Calculated properties

| Crystal | Case | Theory | Remark | Result |
|---|---|---|---|---|
| surface-bound CH2NC on silicon-terminated CoSi2(111) | - | optB88-vdW//rev-vdW-DF2 | the same calculation in rev-vdW-DF2 missed its lab check | formation energy (against CH4(g), NH3(g) and H2(g)) 3.42 eV |
| Ir(C2H4) adsorbed on I-precovered Ir(111) with 3.9 I atoms per nm² | 1.03 nm² cell | RPBE//rev-vdW-DF2 | the same calculation in rev-vdW-DF2 missed its lab check on clean surfaces | formation energy (against Ir(s), CH4(g) and H2(g)) 2.76 eV; change in adsorption energy from the clean surface (positive if weaker) 0.27 eV |
| Ti(CH3CH(CH3)O)3(CH3C(CH3)O) adsorbed on Al-terminated Al3Ti(110) | - | r2SCAN+rVV10//rev-vdW-DF2 | the same calculation in rev-vdW-DF2 missed its lab check | formation energy (against Ti(s), CH4(g), H2O(g) and H2(g)) 2.37 eV |
| Al(C2H5) adsorbed on Al/Co-terminated CoAl(110) | - | optB88-vdW//rev-vdW-DF2 | the same calculation in rev-vdW-DF2 missed its lab check | formation energy (against Al(s), CH4(g) and H2(g)) -0.28 eV |
| CH3NC(CH3)O/Ru(10-11) | - | RPBE//rev-vdW-DF2 | the same calculation in rev-vdW-DF2 missed its lab check | formation energy (against CH4(g), NH3(g), H2O(g) and H2(g)) 3.44 eV |
| O interstitial in amorphous Ga2O3 | at a site where it rests at charge 0 as a peroxide ion, with O bonded to Ga at 1.95 Å, Ga at 2.01 Å, and O bonded to Ga at 2.02 Å, Ga at 2.13 Å, Fermi level at the conduction band minimum, against ½O2 | HSE06 | a learned potential made the glass; not checked against measurements, and a related check on crystals missed; a single hole may be bound too weakly; one site in one model | formation energy (charge -1) 0.32 eV |
| near-interface O vacancy in Al2O3/Ge(001) | 3.4 Å into the amorphous Al2O3 from interface 2, the lower (001) face of Ge against Al2O3, at a site bonded to 3 Al, Fermi level at the VBM of Ge, against O2 molecules | HSE06 | one site in one model; a nearby site is lower; a lower state of another sort isn't counted; includes a wider rearrangement of the stack; not checked against measurements | formation energy (charge 0) 6.36 eV |
| surface-bound Ta(CO)2 on silicon-terminated TaSi2(10-12) | - | RPBE//rev-vdW-DF2 | the same calculation in rev-vdW-DF2 missed its lab check | formation energy (against Ta(s), CH4(g), H2O(g) and H2(g)) 3.26 eV |
| AlH3Cl/Mo(110) | - | RPBE//rev-vdW-DF2 | the same calculation in rev-vdW-DF2 missed its lab check; a bond is so stretched that an adsorbate may be little more than its pieces; some starts fell apart, so it may be short-lived | formation energy (against Al(s), HCl(g) and H2(g)) -2.82 eV |
| adsorbed Ta(NH2)Cl3 on ε-TaN(10-11) (N termination) | - | r2SCAN+rVV10//rev-vdW-DF2 | the same calculation in rev-vdW-DF2 missed its lab check; some starts fell apart, so it may be short-lived | formation energy (against Ta(s), HCl(g), NH3(g) and H2(g)) -7.63 eV |
| Mo(HCl)(NH) adsorbed on the Mo/N-terminated (001) surface of β-Mo2N | - | rev-vdW-DF2 | this method missed its lab check; some starts fell apart, so it may be short-lived | formation energy (against Mo(s), HCl(g), NH3(g) and H2(g)) 0.50 eV |
| fluorine interstitial defect in a-In-Ga-O, In/Ga = 2/1 | at a site where it rests at charge -1 as a fluoride ion, with F bonded to Ga at 2.19 Å, In at 2.25 Å, In at 2.32 Å, Fermi level at the conduction band minimum, against ½F2 | DD-PBE0 | a learned potential made the glass; not checked against measurements; one site in one model | formation energy (charge -1) -3.06 eV |
| Al(N(CH3)2)I adsorbed on Al/Sc-terminated Al3Sc(111) | - | r2SCAN+rVV10//rev-vdW-DF2 | the same calculation in rev-vdW-DF2 missed its lab check | formation energy (against Al(s), CH4(g), NH3(g), HI(g) and H2(g)) -0.76 eV |
| CH3C(CH)N/Cu(111) | - | r2SCAN+rVV10//rev-vdW-DF2 | the same calculation in rev-vdW-DF2 missed its lab check | formation energy (against CH4(g), NH3(g) and H2(g)) 4.58 eV |
| SiFI2/PtSi(011), Si-terminated, axes b < a < c | - | optB88-vdW//rev-vdW-DF2 | the same calculation in rev-vdW-DF2 missed its lab check | formation energy (against HF(g), SiH4(g), HI(g) and H2(g)) -3.92 eV |
| SiH3 adsorbed on (112)-oriented, Si-terminated tetragonal MoSi2 after predeposition of 16.9 Si atoms per nm² | 1.24 nm² cell | r2SCAN+rVV10//rev-vdW-DF2 | the same calculation in rev-vdW-DF2 missed its lab check on clean surfaces; the surface itself rearranges; the layer rearranges into a lower form than its reference; the layer has a lower arrangement that the search missed | formation energy (against SiH4(g) and H2(g)) -1.00 eV; change in adsorption energy from the clean surface (positive if weaker) -0.15 eV |
| B2 adsorbed on Al-terminated RuAl(100) | - | RPBE//rev-vdW-DF2 | the same calculation in rev-vdW-DF2 missed its lab check | formation energy (against BH3(g) and H2(g)) 0.35 eV |
| hydrogen interstitial defect in a-In-Zn-O, In/Zn = 1/1 | mean over 7 sites with 3 In around the hydroxyl's O, Fermi level at the conduction band minimum, against ½H2 | HSE06 | a learned potential made the glass; not checked against measurements | formation energy (charge +1) -1.04 eV |
| surface-bound CH3C on aluminum-terminated Al3Ta(110) | - | r2SCAN+rVV10//rev-vdW-DF2 | the same calculation in rev-vdW-DF2 missed its lab check | formation energy (against CH4(g) and H2(g)) 2.35 eV |
| an interstitial O2 molecule in amorphous InGaZnO4 | at a site beside a void where it rests at charge 0 as a triplet O2 molecule, with O bonded to no metal, and O bonded to no metal, Fermi level at the conduction band minimum, against O2 gas | HSE06 (relaxed in HSE06) | a learned potential made the glass; not checked against measurements, and a related check on crystals missed; without dispersion; one site in one model | formation energy (charge -1) 0.17 eV |
| further H atom added to Rh(111) with an existing H coverage of 13.9 atoms nm⁻² | 1.01 nm² cell | r2SCAN+rVV10//rev-vdW-DF2 | the same calculation in rev-vdW-DF2 missed its lab check on clean surfaces; the slab's lower magnetic state isn't used | formation energy (against H2(g)) -0.60 eV; change in adsorption energy from the clean surface (positive if weaker) 0.04 eV |
| oxygen vacancy near the a-Al2O3/a-InGaZn4O7 interface | 3.9 Å into the amorphous Al2O3 from interface 2, at a site bonded to 4 Al, Fermi level at the VBM of amorphous InGaZn4O7, against O2 molecules | HISS | one site in one model; not checked against measurements | formation energy (charge +1) 2.59 eV; formation energy (charge 0) 6.86 eV |
| oxygen interstitial defect in a-In-Zn-O, In/Zn = 1/2 | at a site where it rests at charge 0 as a peroxide ion, with O bonded to Zn at 2.00 Å, Zn at 2.07 Å, In at 2.24 Å, and O bonded to In at 2.19 Å, In at 2.51 Å, Fermi level at the conduction band minimum, against ½O2 | HSE06 | a learned potential made the glass; not checked against measurements, and a related check on crystals missed; one site in one model | formation energy (charge 0) 0.60 eV; formation energy (charge -2) -0.89 eV |
| F-doped amorphous In-Ga-O (one F_O, In:Ga = 3:1) | at an O site originally bonded to Ga at 1.81 Å, Ga at 1.99 Å, In at 2.10 Å, Fermi level at the conduction band minimum, against ½F2 and ½O2 | DD-PBE0 | a learned potential made the glass; not checked against measurements; one site in one model | formation energy (charge +1) -0.73 eV |
| CH2 on Ni-terminated delta-Ni2Si(100) (axes b < a < c) | - | r2SCAN+rVV10//rev-vdW-DF2 | the same calculation in rev-vdW-DF2 missed its lab check | formation energy (against CH4(g) and H2(g)) 1.01 eV |
| SiHCl2 adsorbed on Ni(111) | - | RPBE//rev-vdW-DF2 | the same calculation in rev-vdW-DF2 missed its lab check; some starts fell apart, so it may be short-lived | formation energy (against HCl(g), SiH4(g) and H2(g)) -1.73 eV |
| CH3NHCH2 adsorbed on W(110) | - | r2SCAN+rVV10//rev-vdW-DF2 | the same calculation in rev-vdW-DF2 missed its lab check | formation energy (against CH4(g), NH3(g) and H2(g)) 0.50 eV |
| CH3CH(CH)OH adsorbed on Co(0001) | - | RPBE//rev-vdW-DF2 | the same calculation in rev-vdW-DF2 missed its lab check | formation energy (against CH4(g), H2O(g) and H2(g)) 3.99 eV |
| Ti(HI)N on the N/Ti-terminated (100) surface of TiN | - | optB88-vdW//rev-vdW-DF2 | the same calculation in rev-vdW-DF2 missed its lab check | formation energy (against Ti(s), HI(g), NH3(g) and H2(g)) 0.01 eV |
| RhF on the Al/Rh-terminated (110) surface of RhAl | - | rev-vdW-DF2 | this method missed its lab check | formation energy (against Rh(s), HF(g) and H2(g)) 0.75 eV |
| fluorine incorporated in place of oxygen in an amorphous oxide of In, Ga and Zn in the atomic ratio 2:1:3 | at an O site originally bonded to Ga at 1.89 Å, In at 2.09 Å, In at 2.19 Å, Fermi level at the conduction band minimum, against ½F2 and ½O2 | HISS | a learned potential made the glass; not checked against measurements; one site in one model; may include the glass's own relaxation; includes a lasting rearrangement of the glass | formation energy (charge +1) -1.68 eV |
| N-doped amorphous In-Ga-O (one N_O, In:Ga = 1:2) | at an O site originally bonded to Ga at 1.84 Å, In at 2.11 Å, In at 2.19 Å, Fermi level at the conduction band minimum, against ½N2 and ½O2 | DD-PBE0 | a learned potential made the glass; not checked against measurements, and a related check on crystals missed; one site in one model | formation energy (charge -1) 3.12 eV |